PBEsol on r2SCAN geometries run on W-site Re in amorphous Ni₅₅W₄₅, mean over sites (remark: the same calculation in r2SCAN missed its lab check; a learned potential made the glass; only 1 site gave a value; sites were chosen for an easy hop of the host's atom) finished: Q − Q_self for the vacancy hop, with W as the self-diffusing atom (barrier difference less binding) = 0.13 eV